Compound & Space group & Theory & G-modulus [GPa] & E [GPa] & Poisson's coefficient ν & Volumetric mass density [g/cm^3] & Bulk modulus −V(∂P/∂V) [GPa] & A^U \\
\hline
Pd2TaAl & P4/mmm, tetragonal & DFT-r2SCAN & 77.9 & 207 & 0.33 & 11.6 & 199 & 0.79 \\
Cu2SiO3 & Cmc21 & DFT-r2SCAN & 16.1 & 44.8 & 0.39 & 4.72 & 53.3 & 21 \\
C4H17N2O12P3Zn2 & Pc, monoclinic & r²SCAN+rVV10 & 15.5 & 40.8 & 0.32 & 2.36 & 34.6 & 0.74 \\
Al2(HPO3)3 & P63/m, hexagonal & DFT-r2SCAN & 27.9 & 67.4 & 0.21 & 2.56 & 32.2 & 3.2 \\
Sr2IrSi2 & C2/m, monoclinic & DFT-r2SCAN & 37.5 & 91.7 & 0.22 & 5.89 & 51.2 & 0.94 \\
Sc10Ge4N3 & I4/mmm & DFT-r2SCAN & 74.2 & 183 & 0.23 & 4.44 & 113 & 0.19 \\
CaCuAg & P21/c & DFT-r2SCAN & 19.4 & 52.4 & 0.35 & 5.71 & 59.2 & 0.62 \\
Pd13Se2 & P-1 & DFT-r2SCAN & 24.6 & 69.6 & 0.42 & 11 & 131 & 4.6 \\
olivine-type CaYGaO4 & Pnma & DFT-r2SCAN & 60.1 & 156 & 0.30 & 4.43 & 128 & 0.07 \\
CuTh2(PO4)3 & C2/c, monoclinic & DFT-r2SCAN & 39.6 & 107 & 0.35 & 5.40 & 111 & 1.1 \\
Cr6CN2 & P-31m, trigonal & DFT-r2SCAN & 131 & 312 & 0.20 & 6.27 & 171 & 0.07 \\
Sc5Ru & C2/m, monoclinic & DFT-r2SCAN & 38.4 & 96.7 & 0.26 & 4.06 & 66.0 & 0.32 \\
Sr2P6O17 & P21, monoclinic & DFT-r2SCAN & 27.0 & 62.7 & 0.16 & 3.16 & 30.4 & 0.41 \\
Y2MnAlC & P4/mmm, tetragonal & DFT-r2SCAN & 66.2 & 159 & 0.20 & 4.65 & 87.8 & 0.52 \\
BaLa2TiN4 & Cmcm, orthorhombic & DFT-r2SCAN & 44.3 & 117 & 0.32 & 5.89 & 105 & 0.70 \\
Ba6Ge5N2 & Pmmn, orthorhombic & DFT-r2SCAN & 23.2 & 58.2 & 0.25 & 5.27 & 39.5 & 0.23 \\
ScAlGe & Cmcm, orthorhombic & DFT-r2SCAN & 62.6 & 154 & 0.23 & 4.48 & 95.8 & 0.35 \\
Ba2AgAu4Si3 & P-4m2, tetragonal & DFT-r2SCAN & 25.3 & 69.1 & 0.36 & 9.49 & 83.9 & 0.17 \\
HfTa6Mo2 & C2/m, monoclinic & DFT-r2SCAN & 73.6 & 197 & 0.33 & 15.1 & 197 & 0.18 \\
BaSrAuGe2Si & Fmmm & DFT-r2SCAN & 40.7 & 99.1 & 0.22 & 6.35 & 56.8 & 0.47 \\
IrPtSi & F-43m, cubic & DFT-r2SCAN & 101 & 267 & 0.33 & 15.4 & 260 & 1.2 \\
RbIn4 & I4/mmm, tetragonal & DFT-r2SCAN & 14.8 & 38.2 & 0.29 & 5.84 & 30.4 & 0.11 \\
La2Ir2In & C2/c, monoclinic & DFT-r2SCAN & 20.9 & 58.4 & 0.40 & 10.8 & 93.1 & 0.47 \\
RbLiCdS2 & I-4m2, tetragonal & r²SCAN+rVV10 & 16.5 & 41.9 & 0.27 & 3.76 & 29.7 & 0.73 \\
Ca4Ag3Si & R-3m, rhombohedral & DFT-r2SCAN & 24.5 & 61.9 & 0.26 & 4.35 & 43.3 & 0.28 \\
NpSi & Cmcm, orthorhombic & DFT-r2SCAN & 51.4 & 125 & 0.21 & 9.80 & 71.8 & 0.57 \\
Cu3GaAl2Se6 & C2, monoclinic & DFT-r2SCAN & 31.7 & 82.9 & 0.31 & 5.03 & 71.2 & 0.77 \\
Y2CoNiC & P4/mmm, tetragonal & DFT-r2SCAN & 58.6 & 150 & 0.28 & 5.93 & 112 & 1.9 \\
YRhIrSi2 & I-4m2, tetragonal & DFT-r2SCAN & 106 & 265 & 0.25 & 8.96 & 176 & 0.18 \\
Nd8CoGa3 & P63mc, hexagonal & DFT-r2SCAN & 17.2 & 46.0 & 0.33 & 7.10 & 44.4 & 1.7 \\
HfTa4Mn5 & P4/mmm, tetragonal & DFT-r2SCAN & 116 & 299 & 0.29 & 13.6 & 235 & 0.54 \\
La3Ru2Zn4 & C2/m, monoclinic & DFT-r2SCAN & 19.4 & 52.9 & 0.36 & 7.35 & 61.5 & 0.75 \\